According to HSE06, Ba6As2NBr3 in C2/m has a computed energy gap of 1.78 eV.
According to HSE06, AgTcCl6 in C2/m has a computed energy gap of 0.56 eV.